Q: What does hybrid DFT (HSE06) give for Te substituting for As in chalcopyrite CdSnAs2 in I-42d (1 in 20) (remark: doubtful)?
A: The computed energy gap between occupied and unoccupied states is 0.000 eV.

Task: estimate the GW (G0W0@r2SCAN) result for neutral interstitial Cs in CsF6HgSc in P312 (27-atom cell).
Answer: computed energy gap between occupied and unoccupied states 2.918 eV

Q: What does HSE06+D3(BJ) give for the neutral O interstitial in GaInSTe in P-6m2 (32-atom cell)?
A: The computed energy gap between occupied and unoccupied states is 0.065 eV.

Q: What does WC give for As2Hg in P-3m1?
A: The computed energy gap between occupied and unoccupied states is 0.000 eV.

Q: What does DFT-PBEsol give for a Se substitutional on Te (site 3 of 4) in Cd5Te6Zn in R3 (1 in 12)?
A: The computed energy gap between occupied and unoccupied states is 0.724 eV.

Q: What does HISS give for Au substituting for Ni in HNiOCl in Cm (1 in 9)?
A: The computed energy gap between occupied and unoccupied states is 2.893 eV, the total spin magnetic moment of the cell is 17 μB and the largest atomic spin magnetic moment is 1.744 μB.

Task: estimate the r2SCAN50 result for a neutral La vacancy in LiLa2MoO6 in P21/c (40-atom cell).
Answer: computed energy gap between occupied and unoccupied states 5.181 eV, total spin magnetic moment of the cell 1 μB and largest atomic spin magnetic moment 0.571 μB

Q: What does DFT-PBEsol give for a neutral Ge-on-P antisite in GeIrP in Pmn21 (24-atom cell)?
A: The computed energy gap between occupied and unoccupied states is 0.000 eV.

Task: estimate the r2SCAN+rVV10 result for a Rh substitutional on Co in C2CoLa in P41 (12.5% Rh).
Answer: computed energy gap between occupied and unoccupied states 0.000 eV

Task: estimate the evGW@r2SCAN result for a Te substitutional on Br in C2NH8Br in P21/m (1 in 4).
Answer: computed energy gap between occupied and unoccupied states 3.592 eV

Q: What does EV93 give for Bi substituting for S (site 1 of 4) in RbSbS2 in P-1 (1 in 16)?
A: The computed energy gap between occupied and unoccupied states is 0.615 eV.

Task: estimate the DFT (r2SCAN) result for Ni substituting for Zn in Y4ZnSe3 in Pm-3m (1 in 4) (remark: doubtful: the moment doesn't fit the electron count, so bands are partly filled on this k-mesh).
Answer: computed energy gap between occupied and unoccupied states 0.000 eV

Q: What does hybrid DFT (HSE06) give for AsGaInSb in Pmn21 (remark: doubtful: the run may have ended in a false, metastable or unconverged electronic or spin state)?
A: The computed energy gap between occupied and unoccupied states is 0.000 eV.

Q: What does DD-RSH-CAM give for a Pb substitutional on Na in CsH3Na2 in Immm (1 in 18)?
A: The computed energy gap between occupied and unoccupied states is 2.667 eV, the total spin magnetic moment of the cell is 1 μB and the largest atomic spin magnetic moment is 0.063 μB.

Task: estimate the optB88-vdW result for an In substitutional on Zn (site 6 of 6) in HgS3SeZn3 in P3m1 (1 in 18).
Answer: computed energy gap between occupied and unoccupied states 0.000 eV

Task: estimate the hybrid DFT (HSE06) result for neutral interstitial Ta in Ca3N3Ta in Cmcm (28-atom cell).
Answer: computed energy gap between occupied and unoccupied states 0.000 eV

Task: estimate the DFT (LDA) result for a neutral S-on-Te antisite in MoSTe in P-6m2 (54-atom cell).
Answer: computed energy gap between occupied and unoccupied states 0.000 eV

Q: What does r2SCAN+rVV10 give for a Cu substitutional on Sn in PbS2Sn in R-3m (25% Cu)?
A: The computed energy gap between occupied and unoccupied states is 0.000 eV.

Q: What does PBEsol0 give for a Ni substitutional on Ag in AgInSe2 (silver indium selenide) in R-3m (1 in 7) (remark: doubtful: the moment doesn't fit the electron count, so bands are partly filled on this k-mesh)?
A: The computed energy gap between occupied and unoccupied states is 0.000 eV, the total spin magnetic moment of the cell is 2 μB and the largest atomic spin magnetic moment is 1.541 μB.

Task: estimate the DFT (r2SCAN) result for AlGa5P2Sb4 in P3m1.
Answer: computed energy gap between occupied and unoccupied states 0.000 eV

Task: estimate the DFT (r2SCAN) result for a Cr substitutional on Ti in 1T-titanium disulfide in P-3m1 (1 in 9) (remark: doubtful: the moment doesn't fit the electron count, so bands are partly filled on this k-mesh).
Answer: computed energy gap between occupied and unoccupied states 0.000 eV

Q: What does DFT-PBEsol give for a P substitutional on O (site 1 of 4) in CaGa4O7 in C2/c (1 in 14)?
A: The computed energy gap between occupied and unoccupied states is 0.000 eV.

Q: What does DD-RSH-CAM give for an As substitutional on C in AgC2Cs in P42/mmc (1 in 16)?
A: The computed energy gap between occupied and unoccupied states is 2.138 eV, the total spin magnetic moment of the cell is 1 μB and the largest atomic spin magnetic moment is 0.393 μB.

Task: estimate the DD-PBE0 result for a Sm substitutional on La (site 2 of 4) in LaP2 (lanthanum diphosphide) in Cc (1 in 8).
Answer: computed energy gap between occupied and unoccupied states 0.320 eV, total spin magnetic moment of the cell 5 μB and largest atomic spin magnetic moment 5.304 μB

Q: What does HISS give for a neutral vacant P site (site 1 of 3) in Al5InP3Sb3 in P3m1 (48-atom cell)?
A: The computed energy gap between occupied and unoccupied states is 0.000 eV.

Q: What does r2SCAN+D3(BJ) give for a Ti substitutional on Y (site 2 of 2) in PSY in Pnma (1 in 16)?
A: The computed energy gap between occupied and unoccupied states is 0.000 eV.

Q: What does HISS give for a neutral Sc vacancy (site 1 of 2) in Sc2CdSnO6 in R3 (40-atom cell)?
A: The computed energy gap between occupied and unoccupied states is 2.670 eV, the total spin magnetic moment of the cell is 3 μB and the largest atomic spin magnetic moment is 0.773 μB.

Q: What does DFT-PBEsol give for a S substitutional on Si in beta-molybdenum disilicide (1 in 18)?
A: The computed energy gap between occupied and unoccupied states is 0.000 eV.

Task: estimate the HISS result for Br substituting for Cl in Ba3Tm2O5Cl2 in I4/mmm (1 in 4).
Answer: computed energy gap between occupied and unoccupied states 5.727 eV, total spin magnetic moment of the cell 8 μB and largest atomic spin magnetic moment 1.962 μB

Q: What does PBEsol+D3(BJ) give for Al2As2In3Sb3 in Cm?
A: The computed energy gap between occupied and unoccupied states is 0.000 eV.

Task: estimate the DFT-PBEsol result for C substituting for N in Y4AlSiNO8 in P21/c (1 in 4).
Answer: computed energy gap between occupied and unoccupied states 0.660 eV

Task: estimate the r2SCAN+rVV10 result for a neutral vacant Ni site in Ni2O7PV in Cm (33-atom cell).
Answer: computed energy gap between occupied and unoccupied states 0.490 eV